compound; space group; method; result
monoclinic Cu2HfCl6; C2/c; r²SCAN+rVV10; "unsigned quadrupole coupling constant (QCC) of Hf 710 MHz; Hf NQR frequency ν_NQR (highest line) 151 MHz"
rhombohedral La2IrS; R-3m; r²SCAN+rVV10; "unsigned quadrupole coupling constant (QCC) of S 0.133 MHz; S NQR frequency ν_NQR (highest line) 0.067 MHz"